Simulation summary

Compound; Symmetry; Case; Method; Remark; Result
MeOH adsorbed on Si(111), with one Cl on each top Si atom; -; coverage 0.87 per nm², intact; HSE06-D3//r2SCAN+rVV10; not checked against measurements; Ead (negative values indicate attraction to the surface) -0.20 eV
gaseous Nb2Cl10 in the saturated vapor over solid Nb2Cl10; -; molecular crystal, space group P21/c, 2 formula units per primitive cell; r2SCAN-D4//rev-vdW-DF2; "the same calculation in rev-vdW-DF2 missed its lab check on differences between like compounds; melting and decomposition are ignored"; amount fraction at the temperature at which the equilibrium vapour pressure is 1 Torr 0.00013
β-phase ZrF4(-111); -; reaction Zr(hfac)3* + F* → Zr vacancy + ZrF(hfac)3(g) at a top Zr atom (originally bonded to 6 F), 1.80 nm² cell; r2SCAN+rVV10; "not checked against measurements; a state may be metastable"; E_des(etch product) 2.33 eV
individual Ru adatom on Cu(100) at +1.5% (tensile) in-plane biaxial strain; -; -; r2SCAN+rVV10; -; "distance to the closest Cu atom at the energetically most favorable site 2.43 Å; height above the topmost atom of the clean surface at the most stable adsorption site 1.56 Å; QTAIM (Bader) charge at the minimum-energy site -0.04 e; absolute value of the Hirshfeld-projected spin moment on the adatom, most stable site 2.24 Bohr magnetons"
C at a (11-24)[1-100] STGB in hcp Ru; -; 1.55 solute atoms per nm²; DFT (r2SCAN); this method missed its lab check; minimum segregation energy over all sites, relative to the most stable bulk Ru site (negative if bound) -1.43 eV
baddeleyite-type hafnia; -; missing hafnium atom, charge -3, spin 1/2, about C1 symmetry, nucleus: Hf with 7 O at 2.03 to 2.28 Å, 2.05 Å from the atom with the most spin; r2SCAN on HSE06 geometries; this charge is never the stable one; spin density integrated over the atom's Voronoi cell -0.013 electrons
the reaction Ti(CH3CH(CH2)CH3)(CH3)Cl2* → Ti(CH3)Cl2* + CH3CH(CH2)CH3* on Al-terminated Al3Ti(110); -; -; harmonic transition-state theory on rev-vdW-DF2; this method missed its lab check on barriers; "200 °C forward rate constant, log10(k/s⁻¹) 8.6; 300 °C forward rate constant, log10(k/s⁻¹) 9.5; 400 °C forward rate constant, log10(k/s⁻¹) 10.2; log10 of the reverse rate constant in s⁻¹ at 300 °C, per site at unit coverages 10.3"
α-quartz silicon dioxide; P3221; complex of a missing oxygen atom and hafnium substituting for silicon, charge -1, spin 1/2, about C1 symmetry, nucleus: O with 2 Si at 1.59 to 1.68 Å, 3.82 Å from the atom with the most spin; hybrid DFT (HSE06); a lower, rearranged state exists; "isotropic part of the ¹⁷O hyperfine tensor -25.5 MHz; b(¹⁷O) in A∥ = a + 2b -2.21 MHz; ¹⁷O CQ -4.91 MHz; ηQ 0.35; spin density integrated over the atom's Voronoi cell 0.022 electrons; s-orbital spin population in the atom's PAW sphere 0.003 electrons"